Computed values

formula  symmetry  case  functional  remark  result
the aqueous oxidation of the Si-Ge bond of SiH3-GeH3 (a cluster model of SiGe) by H2O2 with HCl  -  3 further explicit waters, etchant at 1 mol/L, its parts already together, one-step oxidation  ωB97M-V/SMD//B3LYP-D4  this method missed its lab check; ωB97M-V's barriers for Ge and SiGe are far above those from measured etch rates  gas-phase electronic contribution to ΔG‡ at 25 °C 141.6 kJ mol⁻¹; continuum solvation contribution to the Gibbs energy of activation at 25 °C -55.5 kJ mol⁻¹; ZPE correction to the activation free energy at 25 °C -3.1 kJ mol⁻¹; thermal enthalpy contribution to the Gibbs free energy of activation at 25 °C 0.3 kJ mol⁻¹; -TΔS term in the Gibbs free energy barrier at 25 °C 47.8 kJ mol⁻¹
hydroxylated wurtzite ZnO(10-10) surface with 3.0 terminal OH, 3.0 bridging OH and 3.0 adsorbed H2O per nm²  -  band of the Zn-O stretch of OH2 bonded to Zn (mixed with the antisymmetric Zn-O stretch of OH bonded to three Zn; 4 modes per cell), in-plane cell area of 1.3 nm²  DFT (PBEsol)  not checked against measurements; rough, from few k-points  in-plane infrared intensity Ix + Iy per cell 170 km/mol
bare Cu(111) surface  -  surface Cu atom (bonded to 9 Cu, and to O of the adsorbate; 0.1 Å above the adsorbate-free surface's top heavy atom) beside intact adsorbed Si(OEt)4, at a coverage of 0.67/nm²  r2SCAN ΔSCF on r2SCAN+rVV10 geometries  its lab check passed, but had no case like this  Cu 2p3/2 BE (vs. EF, one-point calibration to experiment) 932.51 eV; Cu 2p3/2 chemical shift referenced to the substrate's own Cu 2p3/2 line -0.29 eV; ΔBE_initial(Cu 2p3/2) vs. substrate peak -0.41 eV; ΔBE_final(Cu 2p3/2) vs. substrate peak 0.12 eV
the aqueous reaction HOCl + GeH3(GeH3) → HCl + GeH3(OGeH3)  -  undissociated molecules at 1 mol/L in pure water, no explicit solvent  PBE0-D3(BJ)/SMD//B3LYP-D4  checked against only a few measurements  G(products) − G(reactants) at 25 °C -246.9 kJ mol⁻¹
amorphous Ga2O3  -  O atom (of a hydroxyl; neighbours Ga at 1.87 Å (which has 4 O), Ga at 2.22 Å (5 O); H at 0.969 Å; 0.97 Å from the defect) at interstitial H (charge +1; as a hydroxyl; nearest metals Ga at 2.4 Å, Ga at 2.7 Å, Ga at 3.1 Å, Ga at 3.3 Å and Ga at 3.3 Å)  r2SCAN with half a core hole  such values missed their lab check; a learned potential made the glass  change in oxygen K-edge X-ray absorption onset energy from that of the same atom without the defect 1.63 eV; ΔE_centroid (O K-edge XAS, relative to the same atom without the defect) 1.12 eV
diamond cubic elemental silicon  Fd-3m  Te-Te pair (Te(Si)–Te(Si)), total magnetic moment 0 μB for q = +2 and 1 μB for q = +1  DD-r2SCAN  it has rearranged away from the named sites; such values missed their lab check  vertical emission energy for radiative electron capture at charge state +2 0.36 eV; vertical optical ionization energy, electron to the conduction band, initial charge state +1 0.43 eV; Eem^vert (h⁺ capture, initial q = +1) 0.71 eV; vertical optical ionization energy, hole to the valence band, initial charge state +2 0.79 eV
magnesium monoxide  Fm-3m  Zn interstitial (Zn(i)), charge state q = 0  r2SCAN meta-GGA  -  minimum principal value of the onsite force-constant tensor Φii of the zinc atom 11.3 eV/Å²; intermediate principal value of the onsite force-constant tensor Φii of the zinc atom 11.3 eV/Å²; on-site IFC of Zn (stiffest axis) 25.0 eV/Å²
one Ir_Si substitutional defect at 0.3 Å depth under the C49-TiSi2(021) surface with Si termination  -  b the longest axis and a the shortest  rev-vdW-DF2  this method missed its lab check on pure metals; the real surface would probably be partly covered by its own adatoms  ΔE_sub (Ir from Ir(s), Si to Si(s)) 0.29 eV; E_segr from a like site at 5.1 Å depth to this site (negative if exothermic) 0.08 eV
the aqueous cleavage of the Hf-O bond of Hf(OH)3-OHf(OH)3 (a cluster model of HfO2) by acid hydrolysis with H3O⁺  -  6 further explicit waters, etchant at 1 mol/L, hydrolysis  ωB97M-V/C-PCM//B3LYP-D4  this method missed its lab check; includes the metal's uptake of water; the metal may hold too few waters; forms with a further bridge, which can be much lower, were left out  ΔG of the reactant complex vs. separated reactants (25 °C) -209.3 kJ mol⁻¹; G(TS) − ΣG(isolated reactants) for Hf–O bond cleavage at 25 °C -128.6 kJ mol⁻¹; relative Gibbs energy of the post-reaction complex (25 °C, separated reactants as zero) -166.6 kJ mol⁻¹
low-density amorphous InGaZnO4 (4.75 g/cm³)  -  metal with the most spin at an O vacancy (charge +1)  LAK on r2SCAN geometries  not checked against measurements; a learned potential made the glass; the isotropic part lacks core polarization; such forms are almost never the stable ones; some sites may ionize in a larger cell  Fermi contact hyperfine constant for ¹¹⁵In, mean of 22 cases where the site is In 3459 MHz; minimum isotropic ¹¹⁵In hyperfine coupling constant among 22 sites where that atom is In 1400 MHz; ¹¹⁵In contact hyperfine constant (max over sites where that atom is In, N = 22) 6931 MHz; 1σ spread of ¹¹⁵In A_iso over 22 sites where that metal is In 1620 MHz; isotropic part of the ¹¹⁵In hyperfine tensor, mean for the 7 sites bonded to 3 O 4562 MHz; isotropic part of the ¹¹⁵In hyperfine tensor, mean for the 13 sites bonded to 4 O 2875 MHz
hafnium(IV) carbide  Fm-3m  Ti diffusion via vacancies, occupying the Hf lattice site, associated with a missing Hf atom  r2SCAN meta-GGA  -  QB(Ti, TS) from Bader charge analysis 1.71 e; μ(Ti) at the transition state 0 μB; V_rel (saddle point) 6.0 Å^3; closest Ti-C contact in the saddle-point configuration 1.92 Å
InAs  F-43m  under a constant hydrostatic tension of 2 GPa, in tension along [111], other stresses relaxed, stress and strain counted from the hydrostatic state  r2SCAN meta-GGA  -  minimum phonon frequency over q-points commensurate with a small supercell at a tensile strain of 12.5% (excluding acoustic modes at Γ, imaginary given as negative) 1.58 THz
a single Fe adatom at a close-packed step of V(110)  -  -  transition-state theory on RPBE with PBEsol's prefactor  the same calculation in r2SCAN+rVV10 missed its lab check on barriers; the adatom is metastable, as it's lower once it enters or rearranges the surface; the program warned about an electronic state; functionals disagree on its spin  k_terrace per path for hopping (T = 25 °C) 4.6e+08 s⁻¹; k_terrace per path for hopping (T = 100 °C) 2.7e+09 s⁻¹; k_terrace per path for hopping (T = 250 °C) 2.1e+10 s⁻¹; k_terrace per path for hopping (T = 400 °C) 6.6e+10 s⁻¹
α-cristobalite SiO2(101) with 4.9 single silanols per nm²  -  band of the bend of OH bonded to In and Si (one mode per cell) at the reacting site after the step In-O-H* + HfCl4 → In-O-HfCl3* + HCl (earlier: InMe3 binds at O-H and loses Me as CH4, then H2O replaces the grafted group's Me with OH, releasing CH4 (twice)), 1.6 nm² cell  r2SCAN+rVV10  such values missed their lab check in r2SCAN+rVV10; the product may have lower forms  vibrational frequency in the harmonic approximation 1107 cm-1
dissociation of adsorbed SiH3CH3 into adsorbed CH3 and SiH3 on Si-terminated TaSi2(10-12) with 17.7 preadsorbed Ta atoms per nm²  -  in-plane cell area 1.53 nm²  rev-vdW-DF2  this method missed its lab check on clean surfaces' barriers; it may split as it lands; the layer has a lower arrangement that the search missed; the barrier may be too high, as the path starts above the reactants' lowest state  transition-state energy relative to the adsorbed reactant 0.77 eV
rutile SnO2  P42/mnm  Rh on Sn's site, charge 0, spin 1/2, about D2h symmetry, nucleus: Sn with 6 O at 2.06 to 2.07 Å, 3.7 Å from the atom with the most spin, mean of 4 alike  PBEsol on HSE06 geometries  -  Voronoi atomic spin population ρ 0.000 electrons
Ge-Si bond breaking by HF2⁻(aq) in SiGe modeled as a GeH2(SiH3)-SiH3 cluster  -  1 M etchant, +4 explicit H2O, direct reaction, no adduct formed  LC-ωPBE-D3(BJ)/SMD//B3LYP-D4  this method missed its lab check; the change with temperature is unreliable; ωB97M-V's barriers for Ge and SiGe are far above those from measured etch rates  log10 k (Eyring, per bond, k in s⁻¹, 80 °C, 1 M etchant) -13.0
H-terminated In0.5Ga0.5P(001) with 2×2 periodicity  -  band of the P-Zn stretch of Zn bonded to C and P (mixed with the motion of the slab's own bonds; one mode per cell) at the reacting site after the step Zn(CH3)2(g) + H* → ZnCH3* + CH4(g) (at a surface P atom; with one H on each dimer), in-plane cell area of 1.3 nm²  DFT (PBEsol)  the product may have lower forms  vibrational frequency in the harmonic approximation 379 cm-1
V_O–2F complex near the interface of m-HfO2(001) on a-SiO2  -  2.5 Å inside the m-HfO2 layer, measured from interface 1  TASK  one site in one model; involves a charge at which the stack's own anions bond to each other; the same calculation in HSE06 missed its lab check  Et − EV (+2/+1, m-HfO2) 0.11 eV
amorphous indium gallium zinc oxide with an atomic ratio of In:Ga:Zn = 3:1:1  -  In atom (bonded to 5 O; to 6 O without the defect; 2.58 Å from the defect) at an O vacancy holding one H (charge -1; as H on metal; the missing O was bonded to 4 In; nearest metals In at 2.2 Å, In at 2.3 Å, In at 2.5 Å, In at 2.6 Å and Ga at 3.5 Å)  HSE06 on r2SCAN geometries  such values missed their lab check, which had only other elements; a learned potential made the glass; it may ionize in a larger cell; metals trap two of the electrons, and in HSE06 such forms are almost never as stable as charge +1  ¹¹⁵In quadrupolar coupling constant C_Q -192 MHz
Ga3AlP4  P-43m  Ru incorporated on the Ga sublattice (Ru(Ga)), chemically ordered alloy  r2SCAN meta-GGA  the spin is unsure  number of singly occupied orbitals in the +1 charge state 0.0; number of singly occupied orbitals in the 0 charge state 1; number of singly occupied orbitals in the -2 charge state 3; μ_Ru in the PAW sphere at defect charge state q = 0 0.49 μB; μ_Ru in the PAW sphere at defect charge state q = -2 1.54 μB
amorphous ternary oxide containing indium and zinc in a mole ratio of 1 to 2  -  Zn atom (bonded to 4 O; 3.08 Å from the defect) at an O vacancy holding two H (charge 0; as two H on metals; the missing O was bonded to 1 In and 3 Zn; nearest metals Zn at 1.8 Å, In at 1.8 Å, Zn at 2.2 Å, Zn at 2.7 Å and In at 3.2 Å)  r2SCAN meta-GGA  such values missed their lab check; a learned potential made the glass  ⁶⁷Zn NQCC (C_Q) 11.6 MHz; electric-field-gradient (EFG) asymmetry η 0.80
amorphous indium gallium zinc oxide with an atomic ratio of In:Ga:Zn = 2:1:3  -  H atom (of a hydroxyl; nearest O at 1.001 and 1.61 Å; its O has Zn at 1.99 Å (which has 4 O), Zn at 2.02 Å (4 O), Zn at 2.02 Å (3 O)) at interstitial H (charge -1; as a hydroxyl; nearest metals Zn at 2.1 Å, Zn at 2.3 Å, Zn at 2.4 Å, In at 2.5 Å and In at 2.7 Å)  LAK on r2SCAN geometries  such values missed their lab check, which had only other elements; a learned potential made the glass; the structure isn't a minimum in HSE06; metals trap two of the electrons, and in HSE06 such forms are almost never as stable as charge +1; includes a lasting rearrangement of the glass  ²H quadrupole coupling constant C_Q 0.183 MHz; electric-field-gradient (EFG) asymmetry η 0.04
Ru(0001), with a quarter layer of O in hcp hollows (2×2)  -  band of the antisymmetric deformation of CH3 bonded to N (mixed with the umbrella of CH3 bonded to N; the 3rd highest in wavenumber of 3 such; one mode per cell) at the reacting site after the step SiMe3(NMe2) → SiMe3* + NMe2*, 1.0 nm² cell  DFT (PBEsol)  such values missed their lab check in r2SCAN+rVV10; the product may have lower forms  vibrational frequency in the harmonic approximation 1245 cm-1
monoclinic zirconium oxide  -  Nb-vacancy pair (Nb(Zr)–Va(Zr)), most stable geometry for each charge state  HSE06 hybrid DFT  the supercell may bias an open shell's anisotropy; not checked against measurements  lowest principal value of the elastic dipole tensor for q = -4, EF = E_VBM (positive = expansive) -1.5 eV; middle principal elastic dipole moment at charge -4, Fermi level at VBM (sign convention: positive expands the crystal) 7.1 eV; largest eigenvalue of the defect force-dipole tensor at charge -4, with the Fermi level at the valence band edge (positive when the defect expands the lattice) 19.6 eV
amorphous Ga-Zn oxide (Ga:Zn = 1:1)  -  O atom (bonded to 1 Ga and 3 Zn; 2.82 Å from the defect) at an O vacancy holding one H (charge +1; as H on metal; the missing O was bonded to 2 Ga and 1 Zn; nearest metals Ga at 1.5 Å, Ga at 2.1 Å, Zn at 2.3 Å, Ga at 3.3 Å and Ga at 3.4 Å)  HSE06 on r2SCAN geometries  such values missed their lab check; a learned potential made the glass  electric quadrupole coupling constant C_Q of the O-17 nucleus -3.70 MHz
As on Ga's site near the interface of Al2O3 on As-terminated In0.5Ga0.5As(001)  -  5.4 Å into the In0.5Ga0.5As from interface 2, the lower As-terminated (001) face of In0.5Ga0.5As against Al2O3, at a site bonded to 4 As  HSE06 hybrid DFT  one site in one model; one charge is only metastable; not converged with the cell's size; this method missed its lab check; includes rebonding  total mass-weighted displacement, 0/-2 17.0 amu^½ Å
interstitial H in non-crystalline In-Sc oxide of metal ratio In:Sc = 5:1  -  7 sites averaged, each with 2 In about it, Fermi level at EC, relative to ½H2  HSE06 hybrid DFT  a learned potential made the glass; not checked against measurements  E_f (q = -1, hydride only at q = -1) 1.32 eV
bare W(110) surface  -  C atom (bonded to 3 H and N; one of 4 alike) of intact adsorbed Hf(NEtMe)4, at a coverage of 0.67/nm²  r2SCAN+rVV10  -  C-H bond length (min) 1.09 Å; maximum C–H bond length 1.11 Å; bond distance R(C–N) 1.47 Å; height along the surface normal, measured from the adsorbate-free slab's topmost heavy atom 2.9 Å
diamond-cubic Ge  Fd-3m  Al on Ge's site next to In on Ge's site, net spin 1 μB at charge -1 and 0 μB at charge -2  HSE06 hybrid DFT  the pair isn't bound at some charges  (2−/−) CTL above the VBM 0.44 eV; (2−/−) CTL below the CBM 0.35 eV
Si dangling bond back-bonded to two Si and one O near the Al2O3/Si(001) interface  -  0.6 Å into the Si from interface 1, the upper (001) face of Si against Al2O3, total charge 0, reaction: among the atoms of Si-H + HCl, a step that breaks Si-H and O-H and forms Si-Cl, Al-O and H-H  RPBE + transition-state theory with a kT/h prefactor  one path at one site in one model; a more direct path may be much lower; the products have a lower arrangement; not checked against measurements  log10 of the backward rate constant in s⁻¹, including ZPE correction, at 125 °C 5.8; log10 of the backward rate constant in s⁻¹, including ZPE correction, at 400 °C 8.9
NH2/H-terminated GaN(10-10) (one NH2 on each surface Ga, one H on each surface N)  -  band of the antisymmetric Ga-N stretch of NH bonded to three Ga (mixed with the Ga-N stretch of NH2 bonded to Ga; 11 modes per cell), in-plane cell area of 1.0 nm²  DFT (PBEsol)  not checked against measurements; less sure, as it couples to atoms that were held  infrared band strength per cell for out-of-plane polarisation 2.8 km/mol